DFT results

SrCaY2Au4Zn4 (space group C2/m), (001) plane strained biaxially by +1.2%; HISS; energy relative to the unstrained structure: 1.928 meV atom⁻¹; average in-plane stress (tensile positive): 1.158 GPa
GeTiO4 (space group Cc), (100) plane strained biaxially by +1%; SevenNet-0 (machine-learned potential); energy relative to the unstrained structure: 0.333 meV atom⁻¹; average in-plane stress (tensile positive): 0.210 GPa
Pt4AgTiCu4 (space group Pmmm), (100) plane strained biaxially by -4.5%; EAM (force field) (remark: doubtful: it relaxed to a cell whose proportions differ from the given one's by over 8%); energy relative to the unstrained structure: 41.24 meV atom⁻¹; average in-plane stress (tensile positive): -10.29 GPa
Mo2Ag2Cu (space group I4mm), ε_[001] = +2.4%, uniaxial; MACE-MPA-0 (machine-learned potential); energy relative to the unstrained structure: 3.102 meV atom⁻¹; uniaxial stress (tension positive): 2.666 GPa
CoPdNi4 (space group Cmmm), +2.25% biaxial strain parallel to (001), zero out-of-plane strain; EAM (force field); energy relative to the unstrained structure: 11.90 meV atom⁻¹; average in-plane stress (tensile positive): 6.764 GPa
chalcopyrite CuBS2, (110) plane strained biaxially by +2%; MS-PBEl; energy relative to the unstrained structure: 7.885 meV atom⁻¹; average in-plane stress (tensile positive): 4.723 GPa
Al3NPAs (space group Imm2), -3% biaxial strain parallel to (001), zero out-of-plane strain; r2SCAN; energy relative to the unstrained structure: 26.64 meV atom⁻¹; average in-plane stress (tensile positive): -8.799 GPa
InGa6P7 (space group R3m), +2% biaxial strain in the (0001) plane, other dimensions held; PBEsol; energy relative to the unstrained structure: 9.957 meV atom⁻¹; average in-plane stress (tensile positive): 3.658 GPa
NaScBi2O6 (space group R3), (0001) plane strained biaxially by -3%; r2SCAN; energy relative to the unstrained structure: 17.64 meV atom⁻¹; average in-plane stress (tensile positive): -6.774 GPa
tellurium dioxide (TeO2) (space group Fdd2), ε_[010] = -1%, uniaxial; PBEsol (remark: doubtful: it relaxed to a cell whose proportions differ from the given one's by over 8%); energy relative to the unstrained structure: 0.517 meV atom⁻¹; uniaxial stress (tension positive): -1.006 GPa
In2Ga2AsSb3 (space group Pmm2), (100) plane strained biaxially by -1%; rev-vdW-DF2; energy relative to the unstrained structure: 1.588 meV atom⁻¹; average in-plane stress (tensile positive): -0.839 GPa
wurtzite CdS (space group P63mc), +2% uniaxial strain along [0001]; r²SCAN+D3(BJ); energy relative to the unstrained structure: 1.961 meV atom⁻¹; uniaxial stress (tension positive): 1.314 GPa
Na3InP2 (space group Ibam), (001) plane strained biaxially by -1%; PET-OMat-S (machine-learned potential); energy relative to the unstrained structure: 0.693 meV atom⁻¹; average in-plane stress (tensile positive): -0.425 GPa
Rb2PdHg2Cl8 (space group C2/m), +2.25% [010]/[001] shear strain; PET-MAD-S 1.6 (machine-learned potential); energy relative to the unstrained structure: 0.189 meV atom⁻¹; stress in shear: 0.091 GPa
ZrGeO4 (space group Cmmm), -3% biaxial strain in the (001) plane; rigid-ion Morse (force field); energy relative to the unstrained structure: 33.90 meV atom⁻¹; average in-plane stress (tensile positive): -16.92 GPa
10H-zinc sulfide, -2.4% biaxial strain parallel to (0001), zero out-of-plane strain; r2SCAN; energy relative to the unstrained structure: 14.05 meV atom⁻¹; average in-plane stress (tensile positive): -5.040 GPa
LiNbO3-type ZnTiO3 (space group R3c), -4.5% uniaxial strain along [0001]; PBEsol; energy relative to the unstrained structure: 13.19 meV atom⁻¹; uniaxial stress (tension positive): -9.162 GPa
SnWMoS6 (space group Cm), +2% axial strain along [010] at fixed cross-section; r²SCAN+D3(BJ); energy relative to the unstrained structure: 4.833 meV atom⁻¹; uniaxial stress (tension positive): 3.842 GPa
B2NP (space group P-4m2), -1% biaxial strain in the (001) plane; PET-OMat-S (machine-learned potential); energy relative to the unstrained structure: 2.600 meV atom⁻¹; average in-plane stress (tensile positive): -4.794 GPa
RbTlCuAuI4 (space group C2), -0.5% uniaxial strain along [100]; HSE06; energy relative to the unstrained structure: 0.042 meV atom⁻¹; uniaxial stress (tension positive): -0.066 GPa
Al4PAs2Sb (space group R3m), ε_[0001] = +2%, uniaxial; GFN1-xTB (tight binding); energy relative to the unstrained structure: 2.795 meV atom⁻¹; uniaxial stress (tension positive): 2.030 GPa
Si3Ge2Sn (space group I-4m2), ε_[001] = -1.2%, uniaxial; LDA; energy relative to the unstrained structure: 0.954 meV atom⁻¹; uniaxial stress (tension positive): -1.099 GPa
Cd3Zn3SeTe5 (space group P3m1), ε_[0001] = +3%, uniaxial; r2SCAN; energy relative to the unstrained structure: 6.290 meV atom⁻¹; uniaxial stress (tension positive): 2.194 GPa
Al2AsSb (space group P3m1), (0001) plane strained biaxially by +1%; r2SCAN; energy relative to the unstrained structure: 2.310 meV atom⁻¹; average in-plane stress (tensile positive): 1.405 GPa